| crystal | space group | system | method | remark | result |
|---|---|---|---|---|---|
| atomic C (one atom) on free-standing graphene with a single-ring hexavacancy lined by 6 N atoms in place of its rim carbons | - | - | r2SCAN+rVV10 | barely checked against measurements | ΔE_trap at the deepest site (relative to a pristine-sheet adatom, negative if trapped) -3.05 eV |
| o-HfO2 | No. 29 | scandium–silicon defect pair (Sc_Hf–Si_Hf), charge 0, spin 1/2, about C1 symmetry, nucleus: O with 1 Si at 1.77 Å, 1 Sc at 2.57 Å and 1 Hf at 2.65 Å, with the most spin | r2SCAN on HSE06 geometries | a lower, rearranged state exists; the electron may be partly the host's own | ¹⁷O nuclear quadrupole coupling e²Qq/h -11.0 MHz; N↑ − N↓ in the atom's Voronoi cell 0.730 electrons |
| Li-doped polar orthorhombic HfO2 (Pca2₁) with Li on 6.25% of cation sites and charge-compensating vacancies on 4.69% of O sites | - | fully relaxed, one Hf30Li2O61 special quasirandom structure (SQS), single-domain, x_1 along the long axis and x_3 along P, with P referenced to fluorite | HSE06 | not checked against measurements | stiffness coefficient C11 299 GPa; stiffness coefficient C22 382 GPa; stiffness coefficient C33 398 GPa; stiffness coefficient C23 125 GPa; stiffness coefficient C13 95 GPa; stiffness coefficient C12 123 GPa |
| intermediate in the aqueous cleavage of the Si-O bond of Si(CH3)(OH)2-OSiH3 (a cluster model of a low-k organosilicate) by water | - | no further explicit waters, etchant at 1 mol/L, associative path; at this point: adduct | ωB97M-V/SMD//B3LYP-D4 | - | Si-O WBO (bond to leaving group) 0.56; intrinsic atomic orbital partial charge on the central silicon atom 1.80 e; IAO charge q(O) of the leaving atom -1.04 e |
| zincite (ZnO) | - | beryllium on the zinc site, zero net charge | r2SCAN + T-matrix | not checked against measurements | lowest phonon resonance frequency (sharp or broad resonance) in the scattering phase shifts 5.5 THz |
| InP | No. 216 | S substituting for P at the P core of a 90° Shockley partial, Burgers vector 1/6⟨112⟩, line along ⟨110⟩, glide plane (111), core structure: glide set, with the double-period reconstruction, one defect per 16.7 Å of line | r²SCAN | this method missed its lab check in Si; only the best place tried, as it's hardly bound or is repelled; includes the potential of a charged line, which depends on the cell | defect–dislocation binding energy for q = +1, positive for attraction 0.00 eV |
| TiAl | No. 123 | free-standing (110) nanofilm (thickness 2.95 nm), 21 atomic layers thick, Al-terminated on both sides, indices refer to the four-atom unit cell | PBEsol on rescaled r2SCAN geometries | this method missed its lab check on elements' work functions | WF 4.18 eV |
| the gas-phase ligand exchange Ti(CH3)Cl3 + SiH(CH3)3 → TiHCl3 + Si(CH3)4 | - | - | PBE0-D3(BJ)//ωB97X-D3(BJ) | not checked against measurements | enthalpy change of the reaction at 298 K 16.4 kJ mol⁻¹ |